Crystal	Symmetry	System	Method	EA [eV]	observed
orthorhombic-I HfO2	Pbca	(121) surface, ending in O over 4 O, from the bulk band edges	HSE06 hybrid DFT	2.3	HfO2 (phase not stated): electron affinity = 2.5 eV
BaFe4O7	P63/m	(10-10) surface, ending in BaFe2O4 over Fe4O6, from the bulk band edges	HSE06 hybrid DFT	2.9	-
CoP2O6	C2/c	(001) surface, ending in 2 O over O and P, from the bulk band edges	r2SCAN+U	5.1	-
MgS2O7 (magnesium disulfate)	P-1, no. 2	(101) face, 2 O termination above SO2, from the bulk band edges	r2SCAN meta-GGA	2.7	-